DFT results

crystal; space group; case; method; result; experimental value
4H-silicon carbide; -; +0.8% axial strain in the [11̄00] direction; GW (G₀W₀@PBE); calculated band gap 3.0 eV; unstrained SiC (4H, P63mc): band gap = 3.27 eV (indirect, exciton gap)
In1 Rb1 S2; I4̄2d, no. 122; at 3 GPa; DFT (LDA); mean electron effective mass 0.29 m_e; -
Co2 Pt3 Si10; I4/mmm, no. 139; at 4.5 GPa; DFT (r2SCAN); calculated band gap 0.0 eV; -
Co9 Ir1 Rh2; P6̄2m, no. 189; +2.25% isotropic strain within the (0001) plane; DFT (r2SCAN); net magnetic moment 1.5 μB/atom; -